Calculated properties

| crystal | symmetry | case | functional | remark | ΔE$_{sub}$ [eV] |
|---|---|---|---|---|---|
| orthorhombic CdPb$_2$S$_3$ | Imm2 | $\mathrm{P_{S}}$ defect (4-fold site), 1-in-15 replacement | revTPSS | doubtful: it includes the strain energy of another functional's geometry | 1.92 |
| tetragonal ZnNiCu$_2$Te$_4$ | I$\bar{4}$2m | $\mathrm{Ag_{Cu}}$ defect, 1-in-8 replacement | BEEF-vdW | doubtful: it includes the strain energy of another functional's geometry | 0.19 |
| hexagonal HgRb$_6$S$_4$ | P6$_3$mc | $\mathrm{Br_{S}}$ defect (8-fold site), 1-in-16 replacement | DFT-PBEsol | - | -0.27 |
| MgTaRh2 | P4/mmm | Hf substituting for Ta, 1 in 8 | DFT-HSE06 | - | -1.61 |
| Heusler Co$_2$FeGe | Fm$\bar{3}$m | $\mathrm{Zn_{Fe}}$ defect, 1-in-8 replacement | TM | doubtful: it includes the strain energy of another functional's geometry | -0.21 |
| IrN2 | P21/c | Al substituting for N (site 1 of 2), 1 in 24 | PET-MAD-S 1.6 (machine-learned potential) | - | 2.00 |
| tetragonal BaO (baria) | P4$_2$/mnm | $\mathrm{Y_{Ba}}$ defect, 1-in-16 replacement | DFT-PBEsol | - | -1.53 |
| tetragonal Al$_6$AgSr | P4/mmm | $\mathrm{Zn_{Ag}}$ defect, 1-in-4 replacement | mBEEF | doubtful: it includes the strain energy of another functional's geometry | 0.47 |
| rhombohedral Pd$_2$Te$_3$ | R$\bar{3}$c | $\mathrm{Br_{Te}}$ defect, 1-in-18 replacement | PET-OMAD-S (machine-learned potential) | - | -0.04 |
| hexagonal Bi$_2$In$_2$Ca | P6$_3$/mmc | $\mathrm{La_{Ca}}$ defect, 1-in-6 replacement | DFT-HSE06 | doubtful: it includes the strain energy of another functional's geometry | 0.08 |
| rhombohedral Y$_8$CP$_3$S$_4$ | R$\bar{3}$m | $\mathrm{Lu_{Y}}$ defect (next to 1 C, 2 P and 3 S), 1-in-16 replacement | DFT-HSE06 | - | 0.24 |
| beta-mercury(II) sulfide | F$\bar{4}$3m | $\mathrm{Co_{Hg}}$ defect, 1-in-16 replacement | vdW-DF-cx | doubtful: it includes the strain energy of another functional's geometry | 0.59 |
| cubic Nb$_3$CaBa$_4$O$_{12}$ | Im$\bar{3}$m | $\mathrm{Zr_{Nb}}$ defect, 1-in-6 replacement | DFT-r2SCAN | - | -2.37 |
| In2Al3PAs4 | R3m | Mg substituting for In (site 2 of 2), 1 in 8 | DFT-HSE06 | doubtful: it includes the strain energy of another functional's geometry | 0.13 |
| ScTiNi | Pnma | Zr substituting for Sc, 1 in 8 | PET-MAD-S 1.6 (machine-learned potential) | - | 0.12 |
| zinc-blende AlP | F-43m | Ir substituting for Al, 1 in 27 | r²SCAN+D3(BJ)-ATM | doubtful: it includes the strain energy of another functional's geometry | 2.58 |